Calculated properties

According to HSE06, Ba2MgB3C3O9N3 (R3) has a volume per atom of 11.6 Å3/atom.

According to r2SCAN+U, VMg<sub>4</sub>O<sub>5</sub> (P-3m1) has a bulk modulus of 170 GPa.

At the r2SCAN+rVV10 level, Er2HfS5 (C2/m) shows a crystal density of 5.82 g/cm3 and an E<sub>compound</sub> − E<sub>competing</sub> phases of 52 meV per atom.

According to HSE06, IrRh<sub>2</sub> (Pnma) has a volume per atom of 13.6 Å3/atom.

According to r2SCAN, Sb2O(SO4)2 (P41212) has a bulk modulus of 20 GPa.

At the r2SCAN+rVV10 level, NbTaO<sub>2</sub>I<sub>4</sub> (P1) shows a volume per atom of 26.9 Å3/atom.

At the r2SCAN, from the optical spectrum level, MoAl2 (P6222) shows a ħω_p (Drude) of 2.57 eV.

At the r2SCAN+rVV10 level, Bi<sub>4</sub>BaRb<sub>2</sub>CsO<sub>12</sub> (P4/mmm) shows a plasma frequency ω<sub>p</sub> along a of 2.92 eV, a plasma energy along the b direction of 2.92 eV, a plasma energy along the c direction of 2.73 eV and a largest principal plasma frequency of 2.92 eV.